Simulation summary

1. Ba7Cu3Nb4O21 (R3), double counting: following, bands: pbesol, kelvin: 600: PBEsol+DMFT at 600 K minimum of the magnetic-ion character at the VBM and at the CBM (DMFT, 0 if gapless or if the gap is set by a wide band) 0.00 %
2. Ni2Pd6B (Fm-3m), u: 5.0, double counting: fixed, bands: pbesol, kelvin: 600: PBEsol+DMFT at 600 K with U = 5 eV and a fixed double counting minimum of the magnetic-ion character at the VBM and at the CBM (DMFT, 0 if gapless or if the gap is set by a wide band) 0.00 %
3. MnSi2B2O8 (P-3), double counting: following, bands: pbesol, kelvin: 600: PBEsol+DMFT at 600 K minimum of the magnetic-ion character at the VBM and at the CBM (DMFT, 0 if gapless or if the gap is set by a wide band) 71 %
4. MgNiTi4N6 (P2_1/m), double counting: fixed, bands: r2scan, kelvin: 600: r2SCAN+DMFT at 600 K with a fixed double counting minimum of the magnetic-ion character at the VBM and at the CBM (DMFT, 0 if gapless or if the gap is set by a wide band) 0.00 %